DFT results

wz-AlN:Li,Ti with 4.17% Li and 8.33% Ti as percentages of all cation sites, stress-free, one quasi-random Al42Ti4Li2N48 cell; DFT-r2SCAN; clamped static relative permittivity perpendicular to the c axis: 8.59; static dielectric tensor component ε_33 at fixed strain: 10.53
wz-AlN:Ca,Hf with 8.33% Ca and 8.33% Hf as percentages of all cation sites, stress-free, one quasi-random Al40Ca4Hf4N48 cell; r2SCAN+rVV10; clamped static relative permittivity perpendicular to the c axis: 8.72; static dielectric tensor component ε_33 at fixed strain: 10.94